First-principles data

CaAgTe₂ [#1] was studied in DFT (r2SCAN), where its formation energy per atom equals -0.98 eV per atom. Within DFT (r2SCAN), Nb₂Se [#12] is found to have a K0 of 128 GPa. Within DFT (r2SCAN), Sr₃IrO₅ [#15] is found to have a formation energy per atom of -2.35 eV per atom. Within DFT (r2SCAN), Cd3IrO6 [R3] is found to have a volumetric mass density of 8.16 g/cc, an E_compound − E_competing phases of 36 meV per atom and an atomization energy per atom of 3.78 eV per atom. CrNb9O7 [P4/mmm] (double counting: following, bands: pbesol, kelvin: 600) was studied in PBEsol+DMFT at 600 K, where its proportion of states on the magnetic ions at the poorer edge of the DMFT band gap, defined as 0 if the gap is absent or set by a broad band equals 0.00 %. Within PBEsol+DMFT at 600 K with a fixed double counting, Lu₂Co₃Ru [#194] (double counting: fixed, kelvin: 600) is found to have a proportion of states on the magnetic ions at the poorer edge of the DMFT band gap, defined as 0 if the gap is absent or set by a broad band of 0.00 %. Dy2MgS4 [Cmc21] was studied in DFT-PBEsol, where its atomic volume equals 21.0 Å³/atom. Ba₆Ni₃Sc₂IrO₁₈ [#166] was studied in r2SCAN+U, where its formation energy per atom equals -2.40 eV per atom. Within r2SCAN+rVV10, GeSbAsSe₅ [#4] is found to have a computed Eg of 0.72 eV. TiO2 [I-42d] was studied in r2SCANh, where its computed Eg equals 4.90 eV. As measured, TiO2 (phase not stated) has a band gap of 3.2 eV (bulk). Within DFT (r2SCAN), a Zr₆O₂N(011) slab [#58] is found to have a surface formation energy of 1.73 J m⁻². Within DFT (r2SCAN), the (221) surface of Fe2Rh2H [Cmce] is found to have a surface formation energy of 1.51 J m⁻².